{"formula": "monoclinic HfO2", "sg": "P2_1/c", "case": "(La_Hf + Vac_O) complex, on the O site with 3 Hf neighbours at a mean 2.08 Å, net spin 1 μB at charge +2 and 0 μB at charge +1", "xc": "DD-r2SCAN", "remark": "the host also self-traps holes; such values missed their lab check", "E_abs for hole photoemission to the valence band from q = +2 (vertical) [eV]": 2.13}